DFT results

| Compound | Space group | Case | Functional | Remark | Result |
|---|---|---|---|---|---|
| monoclinic HfO2 | P21/c, #14 | Mg_{Hf}, overall spin moment 2 μB when the defect charge is +2, 1 μB when it is +1 | DD-r2SCAN | the same atoms are lower as another defect; such values missed their lab check | vertical photoluminescence energy for electron capture at charge +2 4.59 eV |
| β-Si3N4 | P63/m, #176 | Ir_{i}, overall spin moment 1 μB when the defect charge is 0, 0 μB when it is -1 | HSE06 | such energies were too low in their lab check | vertical photoluminescence energy for electron capture at charge 0 1.08 eV; vertical photoionisation energy for electron release from charge state -1 4.00 eV; vertical optical emission energy, defect to valence band, charge -1 before capture 1.76 eV; E_abs for hole photoemission to the valence band from q = 0 (vertical) 4.68 eV |
| Si | - | Cd_{i}, overall spin moment 1 μB when the defect charge is +1, 0 μB when it is 0, metastable arrangement when it is 0 | HISS | one charge is never the lowest (negative U); such values missed their lab check | vertical photoluminescence energy for electron capture at charge +1 0.23 eV; vertical photoionisation energy for electron release from charge state 0 0.24 eV; vertical optical emission energy, defect to valence band, charge 0 before capture 1.17 eV; E_abs for hole photoemission to the valence band from q = +1 (vertical) 1.19 eV |
| 3C-SiC | - | V_{Si}, overall spin moment 1 μB when the defect charge is +1, 0 μB when it is 0 | r2SCAN | the same atoms are lower as another defect; may be a broken-symmetry spin state; the spin is unsure; one charge would lose its carrier to a band; depends on the cell's size; such energies were too low in their lab check | vertical photoluminescence energy for electron capture at charge +1 1.68 eV |
| alpha-quartz SiO2 | P3221 | interstitial Ir, net spin 2 μB at charge +1 and 1 μB at charge 0, in a metastable form at charge +1 | HISS | such values missed their lab check | vertical photoluminescence energy for electron capture at charge +1 1.99 eV; vertical photoionisation energy for electron release from charge state 0 5.99 eV; vertical optical emission energy, defect to valence band, charge 0 before capture 2.98 eV; E_abs for hole photoemission to the valence band from q = +1 (vertical) 6.99 eV |